Simulation summary

Formula, Symmetry, Case, Functional, Remark, Result
CaZrP2, R3m, "(11-20) surface, 5.7 Å film", LDA, doubtful: the gap is so narrow that the bands may be crossed or inverted, theoretical smallest valence-to-conduction band gap at the same k-point 0.181 eV
TiHfS3Se, "Cm, No. 8", -, HSE06+D3(BJ), -, theoretical largest Eg near the Fermi energy 0.806 eV; theoretical electronic gap between occupied and empty levels 0.806 eV